| Compound | Space group | System | Functional | Cell volume per atom [Å³ per atom] |
|---|---|---|---|---|
| alpha-CsReO4 | I41/amd | - | DFT-PBEsol | 21.3 |
| CH<sub>3</sub>N<sub>3</sub>O<sub>2</sub>Se | P-1, no. 2 | at 2 GPa | PET-OMat-S+D3(BJ) (machine-learned potential) | 10.8 |